{"compound": "KAuC₂", "space_group": "P4₂/mmc", "system": "+1.2% biaxial strain in the (001) plane", "method": "PET-OMat-S (machine-learned potential)", "average volume per atom [Å3/atom]": 26.8}
{"compound": "NaAg₃Cl₃Br", "space_group": "P4/mmm", "method": "PBEsol", "⟨ε_∞⟩": 4.947, "orientationally averaged refractive index in the long-wavelength limit": 2.224}
{"compound": "gray As", "space_group": "R-3m", "system": "-2% uniaxial strain along [11-20]", "method": "HSE06+D3(BJ)", "softest optical mode frequency at q = 0 (negative if unstable) [cm-1]": 186.9}
{"compound": "RbScGeCl₆", "space_group": "P312", "system": "-2.25% biaxial strain in the (10-10) plane", "method": "BLYP", "average volume per atom [Å3/atom]": 33.3}
{"compound": "ordered Mg₀.₄Cd₀.₄Hg₀.₂Te", "space_group": "Imm2", "system": "-0.8% biaxial strain in the (100) plane", "method": "r²SCAN", "softest optical mode frequency at q = 0 (negative if unstable) [cm-1]": 22.64, "⟨ε_∞⟩": 6.968, "orientationally averaged refractive index in the long-wavelength limit": 2.640}
{"compound": "LaSbS₂F₂", "space_group": "Pmn2₁", "method": "r²SCAN+rVV10", "effective mass of electrons [m0]": 0.60}
{"compound": "Ti₆Al₃CN₂", "space_group": "Cm", "method": "r²SCAN", "mean separation ⟨d⟩ between nitrogen and its 6 closest neighbors [Å]": 2.076, "mean separation ⟨d⟩ between carbon and its 6 closest neighbors [Å]": 2.094}
{"compound": "RuAuF₆", "space_group": "R-3", "method": "SOGGA", "remark": "not the ground state", "net magnetization [μ_B/atom]": 0.37}
{"compound": "MgTlO6Cl", "space_group": "P312", "method": "HSE06", "remark": "without LO-TO splitting", "maximum zone-center phonon frequency (no LO-TO splitting) [cm-1]": 734}
{"compound": "Cd₃PBrI₂", "space_group": "Pm", "method": "r²SCAN", "distance from bromine to the closest atom in its first coordination shell [Å]": 2.801, "longest Br bond length in the first coordination shell [Å]": 2.861}
{"compound": "wurtzite ZnO", "space_group": "P63mc", "system": "+4.5% shear strain between [1-100] and [11-20]", "method": "BLYP", "strain energy E_s [meV per atom]": 4.222, "shear stress [GPa]": 1.849}
{"compound": "CaCuGa2Si", "space_group": "Imm2", "method": "PBEsol", "remark": "without LO-TO splitting", "maximum zone-center phonon frequency (no LO-TO splitting) [cm-1]": 360}
{"compound": "Sc3GaAlN5", "space_group": "R3m", "system": "+3% uniaxial strain along [0001], other dimensions held", "method": "PBEsol", "static k value": 12.6}
{"compound": "La₄YLiS₈", "space_group": "I-4", "method": "r²SCAN", "remark": "doubtful: the cell and its end members may not have kept one structure", "excess enthalpy over a mechanical mixture of I-4 La₅LiS₈ and I-4 Y₅LiS₈ [meV per atom]": 4.055}
{"compound": "ordered BiSbS₀.₅Te₂.₅", "space_group": "R3m", "method": "rVV10", "remark": "without LO-TO splitting", "maximum zone-center phonon frequency (no LO-TO splitting) [cm-1]": 190}
{"compound": "NaInZrF₆", "space_group": "P312", "method": "PBEsol", "reciprocal of the direction-averaged inverse hole effective mass [m0]": 1.705, "Hill shear modulus [GPa]": 7.61, "E_VRH [GPa]": 20.46, "C11 [GPa]": 41.63, "C12 [GPa]": 25.83}
{"compound": "Sn2CN4", "space_group": "Aea2", "system": "+1.2% uniaxial strain along [001]", "method": "PBEsol", "strain energy E_s [meV per atom]": 0.661, "uniaxial normal stress (compression negative) [GPa]": 0.937}
{"compound": "Na₂SnTeO₆", "space_group": "R-3", "method": "r²SCAN", "ΔE_f [eV/atom]": -1.63}
{"compound": "rock-salt MgSe", "space_group": "Fm-3m", "system": "+1.2% uniaxial strain along [001]", "method": "LDA", "softest optical mode frequency at q = 0 (negative if unstable) [cm-1]": 171.5, "⟨ε_∞⟩": 6.715, "orientationally averaged refractive index in the long-wavelength limit": 2.591, "birefringence n_∥ − n_⊥ relative to the optic axis": 0.009, "experiment": "unstrained MgSe (halite type, Fm-3m): refractive index 2.48 (at 589 nm); unstrained MgSe (rock-salt, Fm-3m): electronic permittivity 5.95"}
{"compound": "ordered Sn₀.₅Si₀.₅HfO₄", "space_group": "Cmmm", "system": "on the lattice of SnGe2SiO8", "method": "r²SCAN", "calculated energy gap [eV]": 3.08}
{"compound": "AgAl₃As₂Se₂", "space_group": "P-4m2", "method": "r²SCAN", "unit-cell edge length a [Å]": 3.991, "unit-cell parameter c [Å]": 11.95, "mass density [g/cm3]": 4.332, "mean nearest-neighbour distance [Å]": 2.464}
{"compound": "Al5N2P2Sb", "space_group": "R3m", "system": "+2.25% uniaxial strain along [11-20]", "method": "PBEsol", "remark": "doubtful", "strain energy E_s [meV per atom]": 3.163}
{"compound": "Ti₂Se", "space_group": "P6₃/mmc", "system": "on the lattice of Hf2Se", "method": "HSE06", "calculated energy gap [eV]": 0.00}
{"compound": "WMoTeSe3", "space_group": "Pm", "method": "rev-vdW-DF2", "reciprocal of the direction-averaged inverse hole effective mass [m0]": 1.039, "excess enthalpy over a mechanical mixture of P-6m2 WMoSe₄ and P-6m2 WMoTe₄ [meV per atom]": 15.94}